DFT results

With r²SCAN, we obtain for Mn2GaN (space group P63/mmc) a nearest neighbours (Mn–N) of 2.04 Å and a nearest neighbours (Mn–Ga) of 2.69 Å. Calculations on Al4 Co1 Ir1 Ni2 (space group R-3m) with r²SCAN yield a resistivity times mean free path along worst axis of 16.2 ×10⁻¹⁶ Ω m² and a spin polarisation of current of 52 %. With r²SCAN, we obtain for Ca2 Rh3 (space group Cmce) a resistivity times mean free path along worst axis of 88.9 ×10⁻¹⁶ Ω m² and a spin polarisation of current of -1 %. Calculations on C1 Ga6 V10 (space group P-31m) with r²SCAN yield a states at the Fermi level of 0.63 per eV per atom. Calculations on Ge1 Mn1 Se3 (space group P21/m) with r2SCAN+rVV10 yield a volume of 21.8 Å³/atom. With r²SCAN, we obtain for C2 Ge1 Nb4 (space group Cmcm) a width of hyperbolic range of 0.00 eV and a mean interband ε2 from 800 to 2500 nm of 47. With r²SCAN, we obtain for Cu1 S1 Sc3 (space group Cmcm) an energy of formation of -0.94 eV/atom. Calculations on Cr2 Fe3 Ge2 (space group R3m) with r²SCAN yield an energy of formation of 0.04 eV/atom. Calculations on Bi1 Ca4 Ge1 (space group C2/c) with r²SCAN yield a resistivity times mean free path along worst axis of 595 ×10⁻¹⁶ Ω m² and a spin polarisation of current of -3 %. With r²SCAN, we obtain for Au2 Ga1 Zn2 (space group Pmmn) a colour CIELAB (L*) of 87, a colour CIELAB (a*) of 4, a colour CIELAB (b*) of 7 and a colour CIELAB (C*) of 8. With r2SCAN+U, we obtain for BaCu(CO3)F2 (space group P63/m) an other spins edge below the valence band top of 0.27 eV and an other spins edge above the conduction band bottom of 3.45 eV. Calculations on C5H10N7NaO2 (space group P-1) with r2SCAN+rVV10 shifted to the HSE06 gap yield a refractive index at long wavelengths of 1.64, an electronic permittivity of 2.69, a refractive index at 589 nm of 1.66, a birefringence at long wavelengths of 0.160, a birefringence at 589 nm of 0.170 and a Abbe number of 46.